amorphous In-Ga-Zn oxide (In:Ga:Zn = 2:3:1), In atom (bonded to 6 O; 2.82 Å from the defect) at an O vacancy holding two H (charge +2; as one H on metal and a hydroxyl; the missing O was bonded to 2 In and 1 Ga; nearest metals Ga at 1.8 Å, In at 2.1 Å, In at 2.5 Å, Ga at 2.9 Å and Zn at 3.1 Å) / r2SCAN (remark: not checked against measurements; a learned potential made the glass; without the cell's charged background, about 0.2 eV higher per unit of positive charge; with the core hole its sign may differ) / initial-state In 1s core-level binding energy shift relative to the In average in the defect-free film: 0.01 eV / initial-state In 1s core-level binding energy shift relative to the same atom in the defect-free structure: 0.18 eV